Calculated properties

Within PBEsol, CuAlTe2 [R-3m] (remark: without LO-TO splitting) is found to have an ω_max(Γ) of 265 1/cm.
Ti₂SnN [R-3m] was studied in PET-MAD-S 1.6 (machine-learned potential) (remark: without LO-TO splitting), where its ω_max(Γ) equals 520 1/cm.